ilmenite-type lithium niobate, neutral Li monovacancy, 40 atoms per supercell by PBEsol → net spin moment of the cell 0.998 μB, largest spin moment on one atom 0.062 μB
ordered Sr0.75Ca0.25Se (space group Pm-3m, #221) by PBEsol → mean electronic relative permittivity 5.528, long-wavelength refractive index (mean over directions) 2.351, birefringence (extraordinary less ordinary index) 0.000